formula & system & functional & remark & share of the named motion in the band [%] \\
\hline
hydroxylated α-cristobalite SiO$_2$(101) (single silanols, 4.9 OH/nm²) & band of the skeletal bend at CH bonded to two C and Ir (mixed with the antisymmetric Ir-C stretch of CH bonded to two C and Ir; the 2nd highest in wavenumber of 4 such; 2 modes per cell) at the reacting site after the step O-H* + Ir(MeCp)(chd) → O-Ir(chd)* + MeCpH (chd = 1,3-cyclohexadiene), A$_{cell}$ = 1.6 nm² & r2SCAN+rVV10 & the product may have lower forms; less sure, as it couples to atoms that were held & 42 \\
adsorbate-free W(110) & band of the bend of CH bonded to two C and W (the 5th highest in wavenumber of 7 such; one mode per cell) at the reacting site after the step aniline → NHPh* + H* (aniline dissociates at a bond to H), A$_{cell}$ = 1.1 nm² & r2SCAN+rVV10 & the product may have lower forms & 67 \\
clean Si(111)-2×2 with adatoms & band of the Si-Si stretch of SiH3 bonded to Si (mixed with the Si-Si stretch of SiH2 bonded to two Si; motion of the slab's own bonds; one mode per cell) at the reacting site after the step Si2H6(g) → Si2H5* + H* (at an adatom and the nearest rest atom (bare Si and bare Si)), 1.5 nm² cell & r2SCAN+rVV10 & the product may have lower forms & 54 \\
p(2×2)-O on Ru(0001) at a quarter monolayer in hcp hollows & band of the bend of CH bonded to two C and Pt (mixed with the C-C stretch of CH bonded to two C and Pt; the 3rd highest in wavenumber of 7 such; 2 modes per cell) at the reacting site after the step Pt(MeCp)Me3 → Pt(MeCp)Me2* + Me*, A$_{cell}$ = 1.0 nm² & r2SCAN+rVV10 & the product may have lower forms & 63 \\
adsorbate-free Mo(110) & band of the rock of CH3 bonded to three Mo (mixed with the torsion of CH3 bonded to three Mo; the lower in wavenumber of 2 such; one mode per cell) at the reacting site after the step AlMe2(OiPr) → AlMe(OiPr)* + Me*, A$_{cell}$ = 1.1 nm² & r2SCAN+rVV10 & the product may have lower forms & 44 \\
β-Si3N4(0001) with 6.0 NH2 and 6.0 NH per nm² & band of the rock of NH2 bonded to Hf (one mode per cell) at the reacting site after the step N-HfCl2(NH2)* + NH3 → N-HfCl(NH2)2* + HCl (earlier: HfCl4 binds at N-H and loses Cl as HCl, then NH3 replaces the grafted group's Cl with NH2, releasing HCl), 1.5 nm² cell & r2SCAN+rVV10 & the product may have lower forms; less sure, as it couples to atoms that were held & 63 \\